Simulation summary

crystal & space group & system & method & result \\
\hline
AlBiO₃ & R-3, no. 148 & (0001)-plane biaxial strain: +1.2% & MACE-MPA-0+D3(BJ) (machine-learned potential) & frequency of the lowest Γ-point optical mode (negative values denote imaginary frequencies) 105.4 cm-1 \\
Li₈HfO₆ & R-3, no. 148 & ε_[0001] = +1%, uniaxial & GLLB-SC & conduction-band effective mass 0.68 m_0 \\
WMn & P4/mmm, no. 123 & - & r2SCAN & net magnetic moment μ 0.00 μB/atom \\
fluorite CeO₂ & - & ε_[110] = -2%, uniaxial & PET-OMat-S (machine-learned potential) & frequency of the lowest Γ-point optical mode (negative values denote imaginary frequencies) 257.8 cm-1 \\
Sc₇InN₈ & C2/m, no. 12 & (010)-plane biaxial strain: -1% & PBE & mean atomic volume 11.5 Å³ per atom \\
GeSi7 & P-4m2 & -3% biaxial strain in the (001) plane, other dimensions held & PBE & frequency of the lowest Γ-point optical mode (negative values denote imaginary frequencies) 95.17 cm-1 \\
MgCo₂Sn₂S₂ & C2/m, no. 12 & (001)-plane biaxial strain: -3% & PBE & lattice constant a 9.136 Å; cell parameter along the b axis 5.505 Å; cell length c 5.599 Å; volumetric mass density 6.138 g cm⁻³; mean distance to the closest neighbouring atom 2.401 Å; shortest bond length from Sn to its first coordination sphere 2.667 Å \\
Ga₄PSb₂As & Pm, no. 6 & - & MACE-MPA-0 (machine-learned potential) & Debye temperature (elastic) 271.5 K \\
TiTaAl₆ & Cmmm, no. 65 & - & EAM (force field) & incompressibility 96 GPa \\
TiHfCN & P4/mmm, no. 123 & - & PBE & DOS near EF (about ±0.2 eV) 0.281 states/eV per atom; mean carrier speed at the Fermi energy 6.895 10⁵ m/s; arithmetic mean of the Voigt and Reuss shear moduli 190.1 GPa; Young's modulus E in the Hill approximation 457.8 GPa; c11 529.1 GPa; c12 160.2 GPa \\
TaSi & Cmmm, no. 65 & in the ZrSi lattice & LAK & DOS near EF (about ±0.2 eV) 0.466 states/eV per atom; mean carrier speed at the Fermi energy 8.067 10⁵ m/s \\
IrHf2NbO8 & Cmm2 & - & LDA & calculated energy gap 0.33 eV \\